Simulation summary

HSE06+D3 run on W2Mo2S2Te5Se (Cm), +1.5% biaxial strain in the (001) plane finished: longest center-to-vertex distance in the W coordination polyhedron = 2.716 angstrom, ε_⊥ (normal to the (001) plane) = -1.027 %
DFT (LDA) run on NiPt (Pmmn) finished: atomic volume = 12.6 Å³/atom
DFT-PBEsol run on BaGe3Te4 (Pm) finished: median optical transition energy = 1.796 eV
OFR2 run on CuMgBa (P4/nmm), -2% biaxial strain in the (001) plane finished: calculated band gap E_g = 0.00 eV
SevenNet-l3i5 (machine-learned potential) run on PtRhNiAl3 (P4mm) (remark: without LO-TO splitting) finished: highest optical phonon frequency at Γ = 358 cm^-1
DFT-HSE06 run on BaIrSn (P4/nmm), on the lattice of BaIrGe finished: calculated band gap E_g = 0.00 eV
DFT-r2SCAN run on BaZrGeO5 (C2/c) finished: median optical transition energy = 9.710 eV
DFT (LDA) run on Ba2ScMoO6 (Fm-3m) finished: calculated band gap E_g = 0.00 eV